{"compound": "cubic FeHfF₆", "system": "Hf-site In (In_Hf), sublattice concentration 1/4", "method": "PBEsol", "remark": "doubtful: two programs disagree under PBEsol", "substitutional energy [eV]": 5.17}